DFT results

AlN(10-10), with one NH2 on each top Al and one H on each top N, band of the bend of NH bonded to three Al (the higher in wavenumber of 2 such; one mode per cell) at the reacting site after the step N-H* + MoO2Cl2 → N-MoO2Cl* + HCl, 0.9 nm² cell / r2SCAN+rVV10 (remark: the product may have lower forms) / ω_harm: 1030 cm^-1 / harmonic frequency of the deuterated isotopologue (D replacing H): 777 cm^-1
α-AlF3, As dopant on an Al site / DD-RSH-CAM / spectral width of the emission at T = 300 K (h⁺ capture, initial q = -1): 1.04 eV
gas-phase dissociative electron attachment e⁻ + InMe2(OiPr) → InMe2⁻ + OiPr / B2GP-PLYP-D3(BJ)//ωB97X-D3(BJ) (remark: not checked against measurements) / Eth (thermochemical, 0 K): 2.28 eV
CH3CH(CH3)NCCH2 on Si-terminated NiSi2(111) / detailed balance with unit sticking on optB88-vdW//rev-vdW-DF2 (remark: the same calculation in rev-vdW-DF2 missed its lab check on binding energies) / log10 of the rate constant for desorption in s⁻¹ at 200 °C: -3.8 / log10 of the rate constant for desorption in s⁻¹ at 300 °C: 0.2 / log10 of the rate constant for desorption in s⁻¹ at 400 °C: 3.0
hydroxylated α-cristobalite SiO2(101) (single silanols, 4.9 OH/nm²), N atom (in C12H31MoN4; bonded to 2 C and Mo; N-C 1.45 to 1.46 Å, N-Mo 1.96 Å) of the adsorbed product of the step O-H* + Mo(NtBu)2(NMe2)2 → O-Mo(NtBu)(NHtBu)(NMe2)2*, at a coverage of 0.61/nm² / r2SCAN ΔSCF on r2SCAN+rVV10 geometries (remark: not checked against measurements; the product may have lower forms) / core-level N 1s binding-energy shift (relative to N bonded to 2 C and Mo in gaseous Mo(NtBu)2(NMe2)2): 0.68 eV / initial-state part of the N 1s shift (relative to N bonded to 2 C and Mo in gaseous Mo(NtBu)2(NMe2)2): 1.44 eV / final-state (screening) part of the N 1s shift (relative to N bonded to 2 C and Mo in gaseous Mo(NtBu)2(NMe2)2): -0.76 eV
amorphous oxide with a metal composition of In:Ga:Zn = 5:1:6, O atom (bonded to 1 Ga and 3 Zn; 2.75 Å from the defect) at an O vacancy holding one H (charge +1; as H on metal; the missing O was bonded to 1 In, 1 Ga and 1 Zn; nearest metals Ga at 1.8 Å, Zn at 2.0 Å, In at 2.5 Å, Zn at 3.3 Å and In at 3.8 Å) / DFT-r2SCAN (remark: not checked against measurements; a learned potential made the glass; without the cell's charged background, about 0.2 eV higher per unit of positive charge; with the core hole its sign may differ) / O 1s XPS binding energy shift (initial-state approximation) referenced to the mean of all O sites in the defect-free film: 0.72 eV / change in the atom's initial-state O 1s binding energy on introducing the defect: -0.06 eV
intermediate in the aqueous cleavage of the Si-O bond of Si(OH)3-OSi(OH)3 (a cluster model of SiO2) by water, 4 further explicit waters, in pure water, associative path; at this point: adduct / ωB97M-V/SMD//B3LYP-D4 / Si(central)–O(leaving) Wiberg index: 0.48 / IAO charge on the central Si atom: 1.87 e / net atomic charge of the leaving O from IAO population analysis: -1.02 e
amorphous HfO2 with 5.0 HF nm⁻² adsorbed on the clean surface, 1.20 nm² slab cell / r2SCAN+rVV10 (remark: a rebuilt layer, which a real surface needn't reach; one patch of a glass that a learned potential made) / initial mean Bader charge on lifted surface O with 2 bonds to added H: -1.32 e / Bader charge after modification (mean), lifted surface O bonded to 2 added H: -1.26 e / mean bond length before surface treatment for the retained back bonds to hafnium of a lifted surface oxygen atom binding 2 added H: 1.967 Å / mean bond length after surface treatment for the retained back bonds to hafnium of a lifted surface oxygen atom binding 2 added H: 2.223 Å
a free-standing (111) film of 5 cation layers cut from polar orthorhombic (Pca21) ZrO2, polar axis c, in-plane lattice relaxed, with areas as cut, bare / r2SCAN+rVV10 (remark: not checked against measurements) / ⟨dM–O⟩ for μ_2-O at the positive polar surface: 2.02 Å / average Bader charge on O atoms bonded to 2 cations at the positively polarized surface: -1.28 e / ⟨dM–O⟩ for μ_3-O at the positive polar surface: 2.17 Å / average Bader charge on O atoms bonded to 3 cations at the positively polarized surface: -1.34 e / ⟨dM–O⟩ for μ_4-O at the positive polar surface: 2.22 Å / average Bader charge on O atoms bonded to 4 cations at the positively polarized surface: -1.36 e
the gas-phase dissociative electron attachment e⁻ + RhOF2 → RhOF⁻ + F / PBE0-D3(BJ)//ωB97X-D3(BJ) (remark: not checked against measurements) / Eth (thermochemical, 0 K): 0.63 eV
silicon (amorphous, hydrogenated, 10 at.% H, cell formula H12Si108), reaction Si-Si + NH3 → Si-NH2 + H-Si of one molecule with one Si-Si bond, attack on Si bonded to 4 Si at one representative 2.36 Å bond, displacing Si bonded to 4 Si at 88°, 102° and 111° to the breaking bond / rev-vdW-DF2 on r2SCAN+rVV10 geometries (remark: barely checked against measurements; a learned potential made the glass; other bonds change too; probably about 0.2 eV too low, to judge by coupled cluster on molecules; includes the molecule's move from another atom, where it may react more easily; a higher saddle may lie on the way) / ETS − E(lowest state of the molecule beside the bond): 1.89 eV
gaseous PO2Br, name: bromodioxophosphorus / binary-encounter-Bethe (BEB) theory on Hartree-Fock orbitals with an ωB97M-V threshold (remark: not checked against measurements) / total EI cross section (100 eV): 7.98 Å² / total EI cross section (200 eV): 6.59 Å² / total EI cross section (500 eV): 3.99 Å² / total EI cross section (1000 eV): 2.44 Å²
cubic Cu (space group No. 225), decohesion at a (111) layer of molybdenum atoms substituting for copper, 4.52 Mo atoms/nm² (1 per 4 primitive surface cells), charge-neutral supercell, cleaved between atomic layers 2.06 Å apart / DFT-r2SCAN / maximum atomic moment m_max at a rigid cleavage opening of 0.25 Å: 1.40 μB / maximum atomic moment m_max at a rigid cleavage opening of 0.45 Å: 1.50 μB / maximum atomic moment m_max at a rigid cleavage opening of 0.49 Å: 1.52 μB / maximum atomic moment m_max at a rigid cleavage opening of 0.65 Å: 1.58 μB / maximum atomic moment m_max at a rigid cleavage opening of 0.9 Å: 1.66 μB / maximum atomic moment m_max at a rigid cleavage opening of 1.4 Å: 1.74 μB
formation of Cp_ads and H_ads from CpH_ads on the Al/Ni-terminated NiAl(110) slab / optB88-vdW//rev-vdW-DF2 (remark: the same calculation in rev-vdW-DF2 missed its lab check) / reaction barrier measured from the adsorbed reactant: 0.53 eV / transition-state level on the energy profile, with the gas-phase reactant as zero: 0.01 eV
tetragonal HfSiO4 (space group No. 141), N dopant on an O site complexed with a vacant O site, charge +2, spin 1/2, about Cs symmetry, nucleus: Si with 3 O at 1.63 Å and 1 N at 1.77 Å, 1.77 Å from the atom with the most spin / r2SCAN on HSE06 geometries / Voronoi atomic spin population ρ: 0.009 electrons
H-transfer step from adsorbed HCN to the Ru(10-15) surface, HCN* → CN* + H* / rev-vdW-DF2 (remark: not checked against measurements) / energy change of the surface reaction, each species adsorbed on its own: -0.41 eV
otherwise H-covered Si(110), reaction SiCl4(g) → SiCl3* + Cl* (dissociative adsorption) at two bonded surface atoms (bare Si and bare Si), 1.25 nm² cell / transition-state theory on rev-vdW-DF2//r2SCAN+rVV10 (remark: r2SCAN+rVV10 missed its lab check on barriers) / log10 of the number of barrier crossings per second per free site from the gas at 1 Torr, 400 °C: 0.7 / log10 of the number of barrier crossings per second per free site from the gas at 1 Torr, 600 °C: 0.9 / log10 of the number of barrier crossings per second per free site from the gas at 1 Torr, 800 °C: 1.1 / log10 of the number of barrier crossings per second per free site from the gas at 1 Torr, 1000 °C: 1.2 / log₁₀ of the first-order rate constant for reaction from the adsorbed state, in s⁻¹, at 400 °C: 9.1 / log₁₀ of the first-order rate constant for reaction from the adsorbed state, in s⁻¹, at 600 °C: 9.7
wz-AlN:Sc (50 at.% of cations) with Sc in unbroken [0001] columns, no external stress, supercell composition Al24Sc24N48, one polar domain / DFT-r2SCAN (remark: uncertain, as one strain is very soft) / piezo coefficient d31: -21.0 pm/V / piezo coefficient d15: -1.5 pm/V
clean W(110), reaction Ta(NtBu)(NMe2)3 → C10H26N4Ta* + H* (by C-H scission; Ta(NtBu)(NMe2)3 = (tert-butylimido)tris(dimethylamido)tantalum) at a full inhibitor layer of aniline (bound by aniline → C6H6N* + ½ H2; 2.0 per nm²), supercell area 1.48 nm², p_gas = 10 Pa / transition-state theory on r2SCAN+rVV10 (remark: not checked against measurements; assumes that the H is carried off; with estimated vibrations) / base-10 logarithm of the per-site net rate in s⁻¹ at 150 °C, assuming no competing reactions: 2.3 / base-10 logarithm of the per-site net rate in s⁻¹ at 250 °C, assuming no competing reactions: 0.6 / base-10 logarithm of the per-site net rate in s⁻¹ at 350 °C, assuming no competing reactions: -0.6
InGaZnO4 with an amorphous structure, O atom (bonded to 1 In, 1 Ga and 1 Zn; 3.09 Å from the defect) at interstitial H (charge +1; as a hydroxyl; nearest metals Zn at 2.3 Å, In at 2.5 Å, In at 2.6 Å, Ga at 2.8 Å and Zn at 3.0 Å) / DFT-r2SCAN (remark: not checked against measurements; a learned potential made the glass; without the cell's charged background, about 0.2 eV higher per unit of positive charge; with the core hole its sign may differ) / O 1s XPS binding energy shift (initial-state approximation) referenced to the mean of all O sites in the defect-free film: -0.07 eV / change in the atom's initial-state O 1s binding energy on introducing the defect: 0.26 eV
the gas-phase dissociative ionization e⁻ + SiFBr2I → SiBr2I⁺ + F + 2 e⁻ / CCSD(T)//ωB97X-D3(BJ) (remark: not checked against measurements) / Eth (thermochemical, 0 K): 13.79 eV
bare Co(0001), reaction HfCl4 → HfCl3* + Cl* at a full inhibitor layer of aniline (bound by aniline → C6H6N* + ½ H2; 2.0 per nm²), less one molecule per cell,, 1.47 nm² cell / optB88-vdW//r2SCAN+rVV10 (remark: not checked against measurements) / ΔEr for forming the adsorbed products from the non-interacting reactants: -2.23 eV
gaseous TiF4(SMe2)⁺, doublet, in loosely held pieces, cation of: (dimethyl sulfide)tetrafluorotitanium / ωB97X-D3(BJ) / zero-point energy EZP: 2.326 eV
Mo(110) with adsorbed Zn(C2H5)2 / RPBE//rev-vdW-DF2 (remark: the same calculation in rev-vdW-DF2 missed its lab check on binding energies; some starts fell apart, so it may be short-lived) / harmonic-oscillator adsorption free energy at 10 Pa, 200 °C: 0.79 eV / harmonic-oscillator adsorption free energy at 10 Pa, 300 °C: 1.04 eV / harmonic-oscillator adsorption free energy at 10 Pa, 400 °C: 1.29 eV
Co-site Sn at the Σ11 symmetric tilt grain boundary with (113) boundary plane and [1-10] tilt axis in fluorite CoSi2, 1 solute atom per 0.94 nm² / DFT-PBEsol (remark: not checked against measurements) / E_seg at the most stable segregation site, relative to a substitutional site in bulk CoSi2 (negative if bound): -0.98 eV
acetylacetone (enol) adsorbed on bare β-Si3N4(0001), non-dissociative adsorption, θ = 0.67 nm⁻² / HSE06-D3//r2SCAN+rVV10 (remark: not checked against measurements; the surface is metastable, as it has a lower form; at best metastable, as a reacted form is lower in r2SCAN+rVV10) / adsorption energy (negative if bound): -4.08 eV
the gas-phase dissociative ionization e⁻ + C6H5F → C6H4F⁺ (SMILES Fc1[c]cccc1) + H + 2 e⁻, parent molecule: fluorobenzene / PBE0-D3(BJ)//ωB97X-D3(BJ) / Eth (thermochemical, 0 K): 13.76 eV
cubic Rh (space group No. 225), substitutional Sn on the Rh site at the (111) intrinsic stacking fault / PBEsol on r2SCAN geometries (remark: not checked against measurements) / segregation energy at the site closest to the fault plane (negative = bound): -0.109 eV
reaction Ir(Cp)* + H* → Ir* + CpH* on Si-terminated IrSi(011) (axes b < a < c) / r2SCAN+rVV10//rev-vdW-DF2 (remark: the same calculation in rev-vdW-DF2 missed its lab check; only an estimate, as no saddle converged) / E_act vs. separately adsorbed reactants: 2.76 eV
polar orthorhombic (Pca21) ZrO2 with Si on 6.25% of the cation sites, (111) film at +1% biaxial strain, one quasi-random Zr30Si2O64 cell, single domain, axis 1 the long one and 3 along the polarization as counted from fluorite / DFT-PBEsol (remark: not checked against measurements) / piezoelectric strain coefficient d33,f of a clamped thin film, normal to the film plane: 0.84 pm/V
ZrO2 with the monoclinic P21/c structure, Ni acceptors on 9.38% of the cation sublattice, O-site vacancies (4.69%) providing charge compensation, zero stress, one Zr29Ni3O61 special quasirandom structure (SQS) / r2SCAN+rVV10 / calculated density: 5.660 g/cm3 / effective polar optical phonon frequency: 349 cm^-1
Σ83 (119)[1-10] symmetric tilt grain boundary in rock-salt TiN / PBEsol + Landauer transport (remark: the same calculation in r2SCAN missed its lab check on pure metals' clean boundaries) / area-normalized resistance: 1.71 fΩ m² / average electron reflection coefficient: 66.2 % / G/A (Landauer): 0.3864 ×10¹⁵ S/m²